Simulation summary

In experiments on Cd0.75Hg0.25Te (alloy, F-43m), the optical gap is 1.03 eV (film, electrodeposited, annealed at 300 C, optical absorption). Cd3HgTe4 [Cm] was studied in revPBE, where its computed band gap equals 0.43 eV.